Simulation summary

compound & space group & method & electron band mass [m_0] \\
\hline
orthorhombic BaPb$_2$O$_3$ & Immm & DFT (PBEsol) & 0.26 \\